DFT results

Compound, Symmetry, Functional, Result
BaLaBr5, C2/c, r2SCAN+rVV10, energy above hull (E_hull) 13 meV atom⁻¹; cohesion energy 4.38 eV per atom; density 5.06 g/cc
KNa2Ag2Br5, "C2/m, #12", r2SCAN+rVV10, per-atom electron population of the occupied K(3p) states 6.0; K 3p-band center vs. VBM (occupied states) -12.53 eV; per-atom electron population of the occupied Ag(4d) states 9.9; Ag 4d-band center vs. VBM (occupied states) -1.96 eV; per-atom electron population of the occupied Br(4p) states 5.7; Br 4p-band center vs. VBM (occupied states) -2.14 eV
Ti2Ni2In, "P4/mbm, #127", r2SCAN, per-atom electron population of the occupied Ti(3d) states 2.9; mean energy of the filled titanium 3d states measured from the Fermi level -2.11 eV; per-atom electron population of the occupied Ni(3d) states 8.8; mean energy of the filled nickel 3d states measured from the Fermi level -2.42 eV; per-atom electron population of the occupied In(5s) states 1.2; mean energy of the filled indium 5s states measured from the Fermi level -6.59 eV
Sc3InO, Pmmm, r2SCAN, E_f -1.54 eV per atom
BaSr7, Fm-3m, r2SCAN, net spin moment 0.00 Bohr magnetons per atom
HfOS, "P4/nmm, #129", r2SCAN with spin–orbit coupling, r2SCAN+SOC band gap 1.42 eV
LaMg8Sb6, "R-3, #148", r2SCAN+rVV10, magnitude of the Sb quadrupole coupling constant 103 MHz; highest Sb NQR frequency 30.7 MHz
CoSc2O4, "Fd-3m, #227", r2SCAN+U, effective mass of electrons 5.60 m0